Calculated properties

- SnNiCoSi (P4mm): LAK average band velocity magnitude at EF 3.634 10⁵ m/s
- HfC (P6_3/mmc): rSCAN (remark: doubtful) average band velocity magnitude at EF 4.956 10⁵ m/s
- PdCoSi2 (P4mm): PBEsol average band velocity magnitude at EF 3.676 10⁵ m/s
- AgGaOTe (R3m): revTPSS (remark: doubtful) average band velocity magnitude at EF 6.523 10⁵ m/s